Computed values

Hf2NbTe6 [P-31m] was studied in HSE06+D3(BJ), where its DOS near E_F (about ±0.4 eV) equals 0.413 states/eV per atom, its shear modulus (VRH average) equals 35.58 GPa, its Hill-averaged Young's modulus equals 83.47 GPa, its ω_max(Γ) of the simulation cell equals 219.1 1/cm, its excess enthalpy over a mechanical mixture of P-3m1 HfTe2 and P-3m1 NbTe2 equals 42.68 meV/atom and its Poisson's ratio ν_H in the Hill approximation equals 0.173.